Calculated properties

formula  symmetry  functional  result
cubic ZrTaNbIr  F-43m  r2SCAN  single-crystal elastic constant C11 342 GPa; single-crystal elastic constant C12 139 GPa; single-crystal elastic constant C44 65.1 GPa
orthorhombic MoRuRhPt  Pmmm  r2SCAN  single-crystal elastic constant C11 470 GPa; single-crystal elastic constant C12 240 GPa; single-crystal elastic constant C13 214 GPa; single-crystal elastic constant C22 471 GPa; single-crystal elastic constant C23 207 GPa; single-crystal elastic constant C33 484 GPa
rhombohedral SbSiSe3  R-3  r2SCAN+rVV10  single-crystal elastic constant C11 81.4 GPa; single-crystal elastic constant C12 31.9 GPa; single-crystal elastic constant C13 11.9 GPa; single-crystal elastic constant C33 29.5 GPa; single-crystal elastic constant C44 9.0 GPa; single-crystal elastic constant C14 -0.1 GPa
monoclinic Mn2Ga2Ge  C2/m  r2SCAN  single-crystal elastic constant C44 48.8 GPa; single-crystal elastic constant C55 33.5 GPa; single-crystal elastic constant C66 49.6 GPa; single-crystal elastic constant C15 10.4 GPa; single-crystal elastic constant C25 -13.1 GPa; single-crystal elastic constant C35 0.6 GPa
monoclinic Tl2HfSe3  P21/m  r2SCAN+rVV10  single-crystal elastic constant C11 62.1 GPa; single-crystal elastic constant C12 16.9 GPa; single-crystal elastic constant C13 29.3 GPa; single-crystal elastic constant C22 78.9 GPa; single-crystal elastic constant C23 19.8 GPa; single-crystal elastic constant C33 45.9 GPa
monoclinic Sr3W2O9  C2/c  r2SCAN  single-crystal elastic constant C46 10.6 GPa
SrMg2Zn2Sn2  R-3m  r2SCAN  single-crystal elastic constant C11 78.4 GPa; single-crystal elastic constant C12 35.0 GPa; single-crystal elastic constant C13 22.5 GPa; single-crystal elastic constant C33 76.9 GPa; single-crystal elastic constant C44 29.8 GPa; single-crystal elastic constant C14 13.2 GPa
triclinic C8H4O8Pb2  P-1  r2SCAN+rVV10  single-crystal elastic constant C11 66.6 GPa; single-crystal elastic constant C12 34.3 GPa; single-crystal elastic constant C13 26.4 GPa; single-crystal elastic constant C22 85.2 GPa; single-crystal elastic constant C23 31.9 GPa; single-crystal elastic constant C33 58.7 GPa